Computed values

In the lab, Al2O3 (amorphous) shows an electron affinity of 3 eV. When theta-Al2O3(100) (5.8 Å film) is calculated with PBEsol, the electron affinity (EA) is 2.82 eV. In the lab, MgO (Fm-3m) shows an electron affinity of 1 eV. We ran PBEsol on rock salt MgO(110) (16.5 Å film) and found that its electron affinity (EA) is 2.66 eV. Experiment gives CdS (P63mc) an electron affinity of 4.5 eV (n-type). When wurtzite CdS(11-20) (space group P6_3mc) (8.4 Å film) is calculated with HSE06@PBE, the electron affinity (EA) is 4.11 eV. When KO3Cl phase II(11-20) (space group R3m) (11.4 Å film) is calculated with PBEsol, the electron affinity (EA) is 1.22 eV.